Calculations on the Σ57 (774)[1-10] symmetric tilt grain boundary in bcc Ta with DFT (PBEsol) (remark: not checked against measurements) yield a work of separation of 4.37 J/m².

With ωB97M-V//ωB97X-D3(BJ), we obtain for gas-phase MoCl5 fragmenting into MoCl4 and atomic chlorine (remark: not checked against measurements) a bond dissociation energy at 0 K of 1.68 eV.

With ωB97X-D3(BJ), we obtain for an intermediate of the gas-phase ligand exchange CuI + Zn(C2H5)2 → Cu(C2H5) + Zn(C2H5)I (singlet, with both the old and the new bonds, off the path) a Cu-I distance (bond that the reaction breaks) of 2.43 Å, a Cu-I Mayer bond order (bond that the reaction breaks) of 0.82, a Zn-C distance (bond that the reaction breaks) of 2.21 Å, a Zn-C Mayer bond order (bond that the reaction breaks) of 0.52, a Cu-C distance (bond that the reaction forms) of 2.04 Å and a Cu-C Mayer bond order (bond that the reaction forms) of 0.56.

Calculations on the gas-phase ligand-exchange reaction MoF6 + Si2H6 → MoHF5 + SiH3SiH2F with CCSD(T)//ωB97X-D3(BJ) (remark: not checked against measurements; its basis overbinds saddles with such heavy atoms, so the barrier is probably too low) yield an activation enthalpy at 298 K (from separated reactants, singlet path) of 87.9 kJ/mol.

With RPBE on r2SCAN geometries, we obtain for slip by 1/2[1-10] on the (111) plane in scandium trialuminide (Al3Sc) in Pm-3m, No. 221 (slip between atomic layers 2.38 Å apart, 2% in-plane biaxial compression) (remark: not checked against measurements) a unstable stacking fault energy (also relaxed sideways) of 607 mJ/m².

Calculations on the gas-phase dissociative ionization e⁻ + TaCpCl4 → TaCpCl3 + Cl⁺ + 2 e⁻ with PBE0-D3(BJ)//ωB97X-D3(BJ) (remark: not checked against measurements) yield a thermochemical threshold energy at 0 K of 16.29 eV.

With r2SCAN+rVV10, we obtain for monoclinic (P21/c) ZrO2 with Ga on 6.25% of cation sites and F on 3.12% of anion sites (fully relaxed Zr30Ga2O62F2 supercell, one special quasi-random structure) a mean static permittivity (at fixed strain) of 19.1, a lowest principal static permittivity (at fixed strain) of 15.9, a middle principal static permittivity (at fixed strain) of 20.3 and a highest principal static permittivity (at fixed strain) of 21.1.

Calculations on the reaction CH3C(CH)CH2* + O* → CH3C(CH)CH* + OH* on W(110) with non-spin-polarized r2SCAN+rVV10//rev-vdW-DF2 in VASP (remark: the same calculation in rev-vdW-DF2 missed its lab check; these minima needn't be the lowest) yield a forward barrier from the local minimum just before the transition state of 0.999 eV and a reverse barrier from the local minimum just after the transition state of 0.385 eV.

Calculations on Ga_i in amorphous AlN (Fermi energy at midgap) with HSE06 on r2SCAN geometries (remark: not checked against measurements; a learned potential made the glass) yield a most stable charge state of 1 e.

With ωB97M-V/SMD//B3LYP-D4 with 12 explicit outer waters plus a DLPNO-CCSD(T) correction found without them, we obtain for the aqueous equilibrium [Hf(OH)3(H2O)4]⁺ ⇌ [Hf(OH)4(H2O)2] + H2O + H⁺ (remark: the same calculation in ωB97M-V/SMD missed its lab check; the method's mean absolute error on like measurements is 1.9 log units) a pKa at 25 °C of 5.5.

With ωB97M-V//ωB97X-D3(BJ), we obtain for the gas-phase dissociative electron attachment e⁻ + PCl2(NHMe) → PCl2⁻ + NHMe (remark: not checked against measurements) a thermochemical threshold energy at 0 K of 1.73 eV.

With HSE06 on r2SCAN+rVV10 geometries, we obtain for Mg-doped polar orthorhombic ZrO2 (Pca2₁) with Mg on 3.12% of cation sites and charge-compensating vacancies on 1.56% of O sites (uniform switching with polar-spacer interchange, (001) film, ε_biax = -3%, one quasirandom Zr31MgO63 cell) (remark: not checked against measurements) a switching barrier of 47.8 meV per formula unit.

With ωB97M-V//ωB97X-D3(BJ), we obtain for the gas-phase dissociative ionization e⁻ + SiMe3(iBu) → SiMe2(iBu)⁺ + CH3 + 2 e⁻ (remark: not checked against measurements) a thermochemical threshold energy at 0 K of 9.78 eV.

Calculations on an O atom (neighbours Ga at 1.88 Å (which has 4 O), Ga at 1.91 Å (4 O), In at 2.19 Å (5 O), In at 2.55 Å (6 O); 2.25 Å from the defect) at an O vacancy (charge +2; the missing O was bonded to 4 In and 1 Ga; nearest metals Ga at 2.2 Å, In at 2.2 Å, In at 2.4 Å, In at 2.5 Å and In at 2.6 Å) in amorphous In-Ga oxide (In:Ga = 3:1) with r2SCAN ΔSCF (remark: not checked against measurements; a learned potential made the glass; includes a lasting rearrangement of the glass; without the cell's charged background, about 0.2 eV higher per unit of positive charge) yield a core-level O 1s binding-energy shift (relative to its element's mean in the defect-free film) of 1.10 eV.

With HSE06 on r2SCAN geometries, we obtain for a Zn atom (bonded to 4 O and 1 H; to 4 O without the defect; 1.71 Å from the defect) at interstitial H (charge -1; as H on metal; nearest metals Zn at 1.7 Å, Zn at 1.7 Å, Zn at 2.6 Å, Zn at 2.6 Å and Zn at 2.7 Å) in non-crystalline In-Zn oxide of metal composition In:Zn = 1:3 (remark: such values missed their lab check; a learned potential made the glass; usually not the lowest form at this charge) a quadrupole coupling C_Q of ⁶⁷Zn of -21.9 MHz.

With DFT (PBEsol), we obtain for the band of the Si-H stretch of SiH bonded to two Ge and Si (one mode per cell) at the reacting site after the step GeH4(g) → GeH3* + H* (at the two atoms of one dimer (bare Si and bare Si)) on clean Si0.25Ge0.75(001)-2×1 (2.5 nm² per periodic cell) (remark: the product may have lower forms) a mean length of the stretching bonds of 1.509 Å.

With r2SCAN+rVV10, we obtain for wurtzite ZnO doped with Mg (25% of all cation sites), with the dopants filling adjacent c-planes in sequence (supercell of Zn36Mg12O48, σij = 0 for all components) (remark: not checked against measurements) a lattice constant a of 3.239 Å and a lattice constant c of 5.158 Å.

Calculations on gaseous n-C3F7 (name: heptafluoropropyl radical) with binary-encounter-Bethe (BEB) theory on Hartree-Fock orbitals with an ωB97M-V threshold yield a peak total electron-impact ionization cross section of 10.3 Å².

Calculations on an O atom (of a hydroxyl; neighbours Ga at 1.89 Å (which has 5 O), Zn at 1.93 Å (4 O); H at 0.995 Å; 0.99 Å from the defect) at interstitial H (charge +1; as a hydroxyl; nearest metals Ga at 2.3 Å, Zn at 2.4 Å, Ga at 2.8 Å, In at 3.1 Å and Zn at 3.2 Å) in amorphous In-Ga-Zn oxide (In:Ga:Zn = 4:2:3) with LAK ΔSCF on r2SCAN geometries (remark: a learned potential made the glass; without the cell's charged background, about 0.2 eV higher per unit of positive charge) yield a core-level O 1s binding-energy shift (relative to its element's mean in the defect-free film) of 1.59 eV.

Calculations on MeCHO adsorbed on dried amorphous SiO2, with strained, exposed Si and 1.4 free OH per nm² (associative (non-dissociative) adsorption at 0.69 nm⁻²) with HSE06-D3//r2SCAN+rVV10 (remark: the same calculation in r2SCAN+rVV10 missed its lab check; one small patch, and a learned potential made the glass; the surface is metastable, as it has a lower form; at best metastable, as a reacted form is lower in r2SCAN+rVV10) yield an adsorption energy (negative if bound) of -1.18 eV.

With optB88-vdW//rev-vdW-DF2, we obtain for the reaction Ta(CH3O)* + H* → Ta* + CH3OH* on N-terminated ε-TaN(10-11) (remark: this method puts whole depositions too far uphill) a reaction energy (each species adsorbed separately) of 2.31 eV.

Calculations on the aqueous cleavage of the Si-Si bond of Si(OH)3-SiH3 (a cluster model of silicon) by water (helped by NH3) (3 further explicit waters, etchant at 1 mol/L, associative path) with r2SCAN-D4/SMD//B3LYP-D4 (remark: this method missed its lab check) yield a Gibbs energy of the product complex relative to the separated reactants (25 °C) of -95.8 kJ/mol.

With scalar-relativistic PBE0, we obtain for an isolated neutral Na–Fe atom pair (b = 0 trajectory on the lowest electronic state found, as a function of relative translational energy) (remark: not checked against measurements) a distance of closest approach (at 1000 eV) of 0.4151 Å and a distance of closest approach (at 3000 eV) of 0.2696 Å.

With PBEsol + transition-state theory with r2SCAN vibrations, we obtain for Al vacancy in Al3Nb in I4/mmm (D022 structure) (remark: the same calculation in r2SCAN missed its lab check on diffusion in compounds) a log10 of the defect's own diffusion coefficient in cm²/s at 300 °C (along c) of -11.8.